DFT-r2SCAN predicts that C substituting for Si at the (111) twin boundary in MnP-type NiSi (substituting on the most compressed Si site, one solute atom per 1.14 nm²) (remark: not checked against measurements) has an E$_{seg}$ relative to a substitutional site in bulk NiSi (negative if bound) of -0.26 eV.